Calculated properties

SnCd2Zn3Te6 (space group P3m1); mTASK; direction-averaged hole mass m_h (harmonic mean) 0.654 m_e
trigonal SrMgNI (space group #164); DFT (r2SCAN) (remark: doubtful); direction-averaged hole mass m_h (harmonic mean) 3.556 m_e
tetragonal LiCuInAlS₄ (space group #82); DFT (r2SCAN); direction-averaged hole mass m_h (harmonic mean) 1.228 m_e; highest phonon frequency at q = 0 for the cell used in the calculation 423.9 cm⁻¹
trigonal SrGe₂S₃ (space group #164); optB88-vdW; direction-averaged hole mass m_h (harmonic mean) 0.304 m_e
trigonal SrTiP₂O₈ (space group #147); HISS+SOC (remark: doubtful); direction-averaged hole mass m_h (harmonic mean) 1.856 m_e
monoclinic Hf₂ZrS₂Se₄ (space group #12); TASK; direction-averaged hole mass m_h (harmonic mean) 0.467 m_e
monoclinic Zn₃HgS₃Se (space group #6); r²SCAN+D4; direction-averaged hole mass m_h (harmonic mean) 0.363 m_e
Mg2Cd2HgSe5 (space group Imm2); DFT-PBEsol; direction-averaged hole mass m_h (harmonic mean) 0.255 m_e; Voigt–Reuss–Hill shear modulus 14.84 GPa; Hill Young's modulus E_H 40.48 GPa; Poisson's ratio from the Hill-averaged bulk and shear moduli 0.364; longitudinal wave speed c_L in a polycrystal 3.633 km s⁻¹
monoclinic LuAlCl₆ (space group #5); r²SCAN+D3(BJ) (remark: doubtful); direction-averaged hole mass m_h (harmonic mean) 1.783 m_e
LiLaNBr (space group R3m); DFT (r2SCAN); direction-averaged hole mass m_h (harmonic mean) 1.157 m_e
Y2VAsO8 (space group I-4m2); DFT (r2SCAN) (remark: doubtful); direction-averaged hole mass m_h (harmonic mean) 3.854 m_e
ScCu2GaO4 (space group P-3m1); DFT-PBEsol (remark: doubtful); direction-averaged hole mass m_h (harmonic mean) 1.041 m_e
Mg4Te5O3 (space group R3); DFT (r2SCAN); direction-averaged hole mass m_h (harmonic mean) 0.517 m_e
NaLaBi2O6 (space group R3); BLYP; direction-averaged hole mass m_h (harmonic mean) 1.475 m_e
HgGaAlS3Se (space group P1); DFT (LDA); direction-averaged hole mass m_h (harmonic mean) 0.356 m_e; Voigt–Reuss–Hill shear modulus 24.41 GPa; Hill Young's modulus E_H 62.19 GPa; Poisson's ratio from the Hill-averaged bulk and shear moduli 0.274; longitudinal wave speed c_L in a polycrystal 3.932 km s⁻¹
trigonal LiLaTe₂ (space group #156); DFT-PBEsol; direction-averaged hole mass m_h (harmonic mean) 0.501 m_e; Voigt–Reuss–Hill shear modulus 6.40 GPa; Hill Young's modulus E_H 17.80 GPa; second-order elastic constant C11 52.16 GPa; second-order elastic constant C12 17.48 GPa
tetragonal CuAl₃N₂S₂ (space group #115); HISS (remark: doubtful); direction-averaged hole mass m_h (harmonic mean) 1.079 m_e
LiAgAl2Se4 (space group I-42m); AM05 (remark: doubtful); direction-averaged hole mass m_h (harmonic mean) 0.913 m_e
RbKPb2S3 (space group Cm); HISS; direction-averaged hole mass m_h (harmonic mean) 0.513 m_e; highest phonon frequency at q = 0 for the cell used in the calculation 276.6 cm⁻¹
tetragonal CsNaCl₂ (space group #129); DFT (LDA) (remark: doubtful); direction-averaged hole mass m_h (harmonic mean) 1.532 m_e
orthorhombic Al₃NPAs (space group #44); BLYP (remark: doubtful); direction-averaged hole mass m_h (harmonic mean) 0.309 m_e
orthorhombic BaSr₃Bi₂O (space group #71); DFT (LDA); direction-averaged hole mass m_h (harmonic mean) 0.168 m_e
monoclinic CsK₂TlCl₄ (space group #10); r²SCAN+SOC; direction-averaged hole mass m_h (harmonic mean) 1.843 m_e
monoclinic Te₄Sb₃AsCl₄ (space group #8); rVV10; direction-averaged hole mass m_h (harmonic mean) 0.533 m_e; Voigt–Reuss–Hill shear modulus 9.94 GPa; Hill Young's modulus E_H 25.82 GPa; Poisson's ratio from the Hill-averaged bulk and shear moduli 0.299
InSeS (space group P21/c); TASK; direction-averaged hole mass m_h (harmonic mean) 0.965 m_e
tetragonal SrCaTe₆ (space group #81); r²SCAN+SOC; direction-averaged hole mass m_h (harmonic mean) 0.860 m_e
triclinic Ag₂InScSe₃S (space group #1); DFT (r2SCAN) (remark: doubtful); direction-averaged hole mass m_h (harmonic mean) 0.818 m_e
trigonal SrZrP₂O₈ (space group #147); DFT (r2SCAN); direction-averaged hole mass m_h (harmonic mean) 2.242 m_e
tetragonal Li₄SSe (space group #123); DFT-PBEsol; direction-averaged hole mass m_h (harmonic mean) 0.659 m_e; Voigt–Reuss–Hill shear modulus 29.98 GPa; Hill Young's modulus E_H 71.36 GPa; second-order elastic constant C11 78.99 GPa; second-order elastic constant C12 16.61 GPa
rhombohedral Sc₂InAlN₄ (space group #166); WC; direction-averaged hole mass m_h (harmonic mean) 0.632 m_e
cubic BSbO₄ (space group #216); WC (remark: doubtful); direction-averaged hole mass m_h (harmonic mean) 2.090 m_e
rhombohedral Ca₂LaTaO₆ (space group #148); r²SCAN+D3(BJ)-ATM; direction-averaged hole mass m_h (harmonic mean) 2.831 m_e